First-principles data

Compound  Symmetry  Case  Functional  Theoretical lowest direct band-gap energy E_dir [eV]
Na2Tl3Br5  C2/m  -  GW (G₀W₀@r2SCAN)  4.470
MgCdZn3Te5  Cm  -  HISS+SOC  2.203
AgZnVO4(1 0 0)  I-4  12.6 Å thick film  PBEsol  2.099
ScBi3O6(0 1 0)  P2_1/c  6.2 Å thick film  HSE06  3.500